crystal & symmetry & system & theory & calculated E$_g$ [eV] \\
\hline
Pd$_2$NiAu & P4/mmm & (110) facet, 5.9 Å thin film & GAM & 0.0 \\